Simulation summary

baddeleyite-type HfO₂, Ti_Hf–Hᵢ, charge 0, spin 1/2, about C1 symmetry, nucleus: O with 1 H at 1.80 Å, 2 Hf at 2.05 to 2.11 Å and 1 Ti at 2.09 Å, 2.09 Å from the atom with the most spin; r²SCAN on HSE06 geometries (remark: in a test radical the isotropic part was over 25% off the all-electron value); isotropic ¹⁷O HFCC: 1.42 MHz; ¹⁷O axial hyperfine parameter b with A∥ = a + 2b: -1.63 MHz
quartz (SiO₂) (P3₂21, No. 154), Oᵢ–Oᵢ, charge -1, spin 1/2, about C1 symmetry, nucleus: O with 1 O at 1.31 Å and 1 Si at 2.03 Å, part of the defect and with the most spin; HSE06; isotropic ¹⁷O HFCC: -45.7 MHz; ¹⁷O axial hyperfine parameter b with A∥ = a + 2b: -91.0 MHz; ∫(ρ↑ − ρ↓) dV over the atom's Voronoi cell: 0.514 electrons; s-orbital spin population in the atom's PAW sphere: 0.009 electrons; atomic p spin population ρ_p (PAW sphere): 0.430 electrons
alpha-Al2O3 (R-3c), Fe on Al's site, charge 0, spin 5/2, about C3 symmetry, nucleus: O with 3 Al at 1.85 to 1.97 Å and 1 Fe at 2.07 Å, 2.07 Å from the atom with the most spin, mean of 3 alike; PBEsol on HSE06 geometries; isotropic ¹⁷O HFCC: -10.0 MHz; ¹⁷O axial hyperfine parameter b with A∥ = a + 2b: -3.31 MHz; ¹⁷O quadrupole coupling constant: 2.25 MHz; ∫(ρ↑ − ρ↓) dV over the atom's Voronoi cell: 0.108 electrons
HfZrO4 (Pc), vacancy of O next to a vacancy of Zr, polar orthorhombic phase, Hf and Zr in alternate (001) planes, charge -1, spin 1/2, on the O site with 1 Hf and 2 Zr at a mean 2.11 Å, about C1 symmetry, nucleus: O with 2 Hf at 2.10 to 2.11 Å and 1 Zr at 2.11 Å, 2.7 Å from the atom with the most spin; HSE06 (remark: this charge is never the stable one); isotropic ¹⁷O HFCC: -5.85 MHz; ¹⁷O axial hyperfine parameter b with A∥ = a + 2b: -3.84 MHz; ¹⁷O quadrupole coupling constant: 1.29 MHz; quadrupole asymmetry parameter: 0.41; ∫(ρ↑ − ρ↓) dV over the atom's Voronoi cell: 0.020 electrons; s-orbital spin population in the atom's PAW sphere: 0.001 electrons